TaNiAl2, (110)-cut slab, ~8 Å thick, indexed on the ordered crystal's axes, outermost Al replaced by Ge
functional: HSE06
remark: doubtful
density of states within about 0.2 eV of the Fermi energy: 0.221 states/eV per atom

Au3InSbBi [P21/m], (010) surface, 4.1 Å film
functional: r2SCAN
density of states within about 0.2 eV of the Fermi energy: 0.374 states/eV per atom

Ca2Cu2Ga, (100)-cut slab, thickness ≈ 8 Å, Ba substituted for the outermost Ca
functional: AM05
density of states within about 0.2 eV of the Fermi energy: 0.649 states/eV per atom

Y3Al [Pm-3m], (111) surface, 10.9 Å slab
functional: r2SCAN
density of states within about 0.2 eV of the Fermi energy: 1.283 states/eV per atom

CaLa2Ru [C2/m], (100) surface, 6.3 Å slab
functional: PBEsol
density of states within about 0.2 eV of the Fermi energy: 0.812 states/eV per atom

VSnS4 [Imma], (110) surface, 4.9 Å slab
functional: r2SCAN+rVV10
density of states within about 0.2 eV of the Fermi energy: 0.267 states/eV per atom
maximum atom-resolved spin moment: 0.507 μB

CaLa4Zn5 [P4/mmm], (110) surface, 10.4 Å slab
functional: vdW-DF2
density of states within about 0.2 eV of the Fermi energy: 0.927 states/eV per atom

L21 MgNi2Sb, (110) surface, 6.5 Å slab
functional: PBEsol
density of states within about 0.2 eV of the Fermi energy: 0.711 states/eV per atom

hcp Sn [P6_3/mmc], (0001) surface, 21.3 Å slab
functional: LDA+SOC
density of states within about 0.2 eV of the Fermi energy: 0.596 states/eV per atom

Y5Cu4Al [P4/mmm], (110) surface, 7.3 Å film
functional: PBEsol
density of states within about 0.2 eV of the Fermi energy: 0.860 states/eV per atom

WPd2Ag [P4/mmm], (110) surface, 5.9 Å slab
functional: HSE12s
density of states within about 0.2 eV of the Fermi energy: 0.386 states/eV per atom

V10Mo [C2/m], (100) surface, 15.9 Å slab
functional: r2SCAN
density of states within about 0.2 eV of the Fermi energy: 1.299 states/eV per atom

MoP [I4_1md], (110) surface, 6.8 Å slab
functional: r2SCAN+SOC
density of states within about 0.2 eV of the Fermi energy: 0.762 states/eV per atom

WPt2Cu [P4/mmm], (110) surface, 7.8 Å slab
functional: SOGGA
density of states within about 0.2 eV of the Fermi energy: 0.698 states/eV per atom

LaPt3Sb [I4mm], (100) surface, 8.3 Å slab
functional: HSE06
density of states within about 0.2 eV of the Fermi energy: 0.452 states/eV per atom

HfNbCoSi2 [C2/m], (010) surface, 7.6 Å film
functional: HSE06
density of states within about 0.2 eV of the Fermi energy: 0.422 states/eV per atom

CsUAuTe3 [Cmcm], (110) surface, 12.5 Å slab
functional: LDA
density of states within about 0.2 eV of the Fermi energy: 1.643 states/eV per atom
spin polarization near the Fermi level: 100 %
maximum atom-resolved spin moment: 2.057 μB

Ir3Ni, (100)-cut slab, thickness ≈ 8 Å, Ru substituted for the outermost Ir
functional: PBEsol
density of states within about 0.2 eV of the Fermi energy: 1.702 states/eV per atom

Au3Ag2In [P-6m2], (11-20) surface, 7.4 Å slab
functional: PBEsol
density of states within about 0.2 eV of the Fermi energy: 0.339 states/eV per atom

Ti3Mo3Al2 [R32], (10-10) surface, 10.2 Å slab
functional: PBEsol
density of states within about 0.2 eV of the Fermi energy: 1.065 states/eV per atom

VNi2Ga [Fm-3m], (110) surface, 6.1 Å slab
functional: r2SCAN
density of states within about 0.2 eV of the Fermi energy: 1.086 states/eV per atom

HfPtNiZn [I-4m2], (100) surface, 4.0 Å slab
functional: HSE06
density of states within about 0.2 eV of the Fermi energy: 0.348 states/eV per atom

Mo2CSi [P-6m2], (11-20) surface, 4.4 Å slab
functional: r2SCAN+SOC
density of states within about 0.2 eV of the Fermi energy: 0.666 states/eV per atom

PtSeTe [C2/m]
functional: PBEsol
density of states within about 0.2 eV of the Fermi energy: 0.389 states/eV per atom

LaYBi2 [R-3m], (11-20) surface, 6.8 Å slab
functional: r2SCAN+SOC
density of states within about 0.2 eV of the Fermi energy: 0.550 states/eV per atom

Nb2WMo [P4/mmm]
functional: r2SCAN
density of states within about 0.2 eV of the Fermi energy: 0.581 states/eV per atom
mean carrier speed at the Fermi energy: 7.551 10⁵ m/s

NiPS [P21/c], (010) surface, 8.2 Å film
functional: PBEsol
density of states within about 0.2 eV of the Fermi energy: 0.392 states/eV per atom

Ti2TaSi6 [C222], (001) surface, 13.1 Å slab
functional: r2SCAN
density of states within about 0.2 eV of the Fermi energy: 0.496 states/eV per atom

La2Au [Pnma], (001) surface, 14.1 Å film
functional: HSE06
density of states within about 0.2 eV of the Fermi energy: 0.809 states/eV per atom

Mn3Fe3Ni4 [P4/mmm]
functional: PBEsol
remark: doubtful
density of states within about 0.2 eV of the Fermi energy: 1.156 states/eV per atom
spin polarization near the Fermi level: 32.70 %
Hill-averaged shear modulus GH: 126.1 GPa
VRH-averaged elastic modulus E: 318.1 GPa
elastic stiffness coefficient c11: 441.8 GPa
elastic stiffness coefficient c12: 50.14 GPa

Ti3FeN [Cmcm], (110) surface, 11.4 Å slab
functional: r2SCAN+rVV10
density of states within about 0.2 eV of the Fermi energy: 0.730 states/eV per atom

MgScGa [P-62m], (10-10) surface, 6.0 Å slab
functional: r2SCAN
density of states within about 0.2 eV of the Fermi energy: 0.960 states/eV per atom